DFT results

According to PBEsol rigid separation, MoC/HfO2/SiO2 (t_HfO2 = 2.5 nm, t_SiO2 = 0.7 nm, cap plane: 2 Al) has a work of separation W_sep of 5.47 J/m².

According to DFT-PBEsol, TaC on 2.6 nm HfO2 and 0.4 nm SiO2, oxygen plane with 2 N has a work of separation W_sep of 5.71 J/m².